First-principles data

Crystal	Space group	Case	Theory	Remark	Result	lab value
beta-Si3N4	-	-	r2SCANh	-	calculated max. energy gap near EF 5.806 eV; calculated energy gap between occupied and unoccupied states 5.806 eV	Si3N4 (amorphous): band gap 5.0 eV (298 K)
ZrP2O7	Pnnm	Si substituting for P, 1 in 8	DD-r2SCANH	-	calculated max. energy gap near EF 4.664 eV; calculated energy gap between occupied and unoccupied states 3.872 eV; net spin magnetisation per cell 1 Bohr magnetons; maximum spin magnetic moment on a single atom 0.435 Bohr magnetons	-
CaSO4	I41/a	neutral S vacancy, 24-atom cell	PBE0	doubtful	calculated max. energy gap near EF 3.268 eV	-
MgCd5Se2Te4	P3m1	-	HSE06 hybrid DFT	-	calculated max. energy gap near EF 1.282 eV; calculated energy gap between occupied and unoccupied states 1.282 eV	-
CsNa2H2F	Immm	neutral vacancy on the sodium sublattice (V(Na)), supercell of 30 atoms	HSE06 hybrid DFT	-	calculated max. energy gap near EF 3.370 eV; calculated energy gap between occupied and unoccupied states 0.000 eV; net spin magnetisation per cell 1 Bohr magnetons; maximum spin magnetic moment on a single atom 0.067 Bohr magnetons	-
ZrSi2O6	C2/c	sulfur on the oxygen site (S(O)) (site 3 of 3), 1 in every 24 substituted	HSE06 hybrid DFT	-	calculated max. energy gap near EF 5.239 eV; calculated energy gap between occupied and unoccupied states 5.239 eV	-
CaGeO3 wollastonite	-	-	DD-RSH-CAM	-	calculated max. energy gap near EF 7.694 eV; calculated energy gap between occupied and unoccupied states 7.694 eV	-
1T-SnSe2	-	silver on the tin site (Ag(Sn)), 1 in every 9 substituted	DFT-LDA	-	calculated max. energy gap near EF 0.423 eV; calculated energy gap between occupied and unoccupied states 0.000 eV	undoped SnSe2 (CdI2 type, P-3m1): band gap 0.97 eV (single crystal, 300 K, indirect, forbidden transitions, optical absorption edge)